Simulation summary

SevenNet-0 (machine-learned potential) predicts that ordered Mg0.5Cd0.5Te (P3m1) (+4.5% shear strain between [1-100] and [0001]) has an E_strained − E_unstrained of 2.147 meV atom⁻¹ and a shear stress τ of 0.428 GPa.
EAM (force field) gives CoNi2Cu2 (R3m) (+0.5% biaxial strain in the (0001) plane) an E_strained − E_unstrained of 0.572 meV atom⁻¹ and an average in-plane stress (σxx + σyy)/2 (tensile > 0) of 1.594 GPa.
SevenNet-0 (machine-learned potential) gives 8H-zinc(II) sulfide (-1.5% uniaxial strain along [0001]) an E_strained − E_unstrained of 1.479 meV atom⁻¹ and an applied uniaxial stress (σ > 0 for tension) of -1.541 GPa.
PET-OMAD-S (machine-learned potential) gives GeSi2N4 (Cc) (+1% biaxial strain in the (010) plane, other dimensions held) an E_strained − E_unstrained of 3.451 meV atom⁻¹ and an average in-plane stress (σxx + σyy)/2 (tensile > 0) of 5.374 GPa.
GGA-PBE gives lead-tin yellow type I (Pb2SnO4) (P4_2/mbc) (+2.4% biaxial strain in the (100) plane) an E_strained − E_unstrained of 3.579 meV atom⁻¹ and an average in-plane stress (σxx + σyy)/2 (tensile > 0) of 1.348 GPa.
PET-MAD-S 1.6 (machine-learned potential) gives Ti5Al2C3 (R-3m) (+3% biaxial strain in the (0001) plane) an E_strained − E_unstrained of 24.79 meV atom⁻¹ and an average in-plane stress (σxx + σyy)/2 (tensile > 0) of 9.778 GPa.
PET-OMAD-S (machine-learned potential) predicts that Ta3WC2N2 (Cm) (+2.4% biaxial strain in the (100) plane) has an E_strained − E_unstrained of 24.12 meV atom⁻¹ and an average in-plane stress (σxx + σyy)/2 (tensile > 0) of 14.31 GPa.
LDA predicts that BaTiO3 (Amm2) (+2.4% biaxial strain in the (001) plane) has an E_strained − E_unstrained of 16.03 meV atom⁻¹ and an average in-plane stress (σxx + σyy)/2 (tensile > 0) of 8.300 GPa.
rigid-ion Morse (force field) gives ordered Sn0.5Si0.5O2 (Cmmm) (+1.5% biaxial strain in the (010) plane) an E_strained − E_unstrained of 9.367 meV atom⁻¹ and an average in-plane stress (σxx + σyy)/2 (tensile > 0) of 9.615 GPa.
GGA-PBE predicts that Y2Sc4InN7 (R3m) (+3% biaxial strain in the (11-20) plane) has an E_strained − E_unstrained of 26.12 meV atom⁻¹ and an average in-plane stress (σxx + σyy)/2 (tensile > 0) of 10.65 GPa.
PW91 gives SnPbGe2 (P-4m2) (-1% biaxial strain in the (110) plane) an E_strained − E_unstrained of 1.191 meV atom⁻¹ and an average in-plane stress (σxx + σyy)/2 (tensile > 0) of -0.638 GPa.
LDA gives Ge2BiSbTe5 (R3m) (-1.6% biaxial strain in the (0001) plane) an E_strained − E_unstrained of 4.221 meV atom⁻¹ and an average in-plane stress (σxx + σyy)/2 (tensile > 0) of -1.387 GPa.